{"compound": "BiGaSe3", "space_group": "P21/m", "system": "(010) surface, 11.7 Å film", "method": "PBEsol", "remark": "doubtful: the cells may differ in a second way, such as a distortion that only some of them made, so their differences needn't come from the stated change", "electron affinity (EA) [eV]": 4.24}
{"compound": "LaCoO3", "space_group": "Pnma", "system": "(100) surface, 8.0 Å film", "method": "HSE06", "remark": "doubtful", "electron affinity (EA) [eV]": 5.37}
{"compound": "Ca2 Hf1 O6 Pb1", "space_group": "No. 14", "system": "(010) face, 11.6 Å thick film", "method": "HISS", "electron affinity (EA) [eV]": 3.66}
{"compound": "Ba2 Li3 N4 Nb1", "space_group": "No. 15", "system": "(001) face, 19.1 Å thick film", "method": "optB88-vdW", "electron affinity (EA) [eV]": 1.72}